DFT results

TiAl2SrO6 (R32) (at 3 GPa) was studied in vdW-DF, where its mean electron mass equals 1.42 electron masses.
MnSbS3 (R-3) (-2.4% (0001) biaxial strain, out-of-plane dimension fixed) was studied in r2SCAN+rVV10, where its largest spin moment on one atom equals 2.890 μB.